[HSE] monoclinic Ti2N2O (C2/m, monoclinic): calculated density = 4.304 g/cm³, mean distance to the closest neighbouring atom = 1.930 Å, lattice parameter a = 9.610 Å, cell length b = 3.983 Å, c = 6.153 Å, β (conventional cell) = 113.7 °
[LDA] tetragonal In5AlP6 (P-4m2, tetragonal): formation energy per atom = -0.28 eV/atom